compound  symmetry  functional  density [g/cm³]  energy above competing phases [meV/atom]  cohesive energy [eV/atom]  states at Fermi level [per eV per atom]
CsIr2Sb2  I4/mmm  r²SCAN+rVV10  9.26  9  4.68  0.29